Simulation summary

* amorphous indium gallium oxide with an atomic In:Ga ratio of 1:1, Ga atom (bonded to 5 O; 2.96 Å from the defect) at interstitial H (charge -1; as a hydroxyl; nearest metals In at 2.5 Å, In at 2.5 Å, In at 2.6 Å, In at 2.8 Å and Ga at 3.0 Å): r²SCAN (remark: not checked against measurements; a learned potential made the glass; metals trap two of the electrons, and in HSE06 such forms are almost never as stable as charge +1; includes a lasting rearrangement of the glass; without the cell's charged background, about 0.2 eV higher per unit of positive charge; with the core hole its sign may differ) initial-state Ga 1s binding-energy shift (relative to its element's mean in the defect-free film) -0.24 eV, initial-state Ga 1s binding-energy shift (relative to the same atom without the defect) -0.11 eV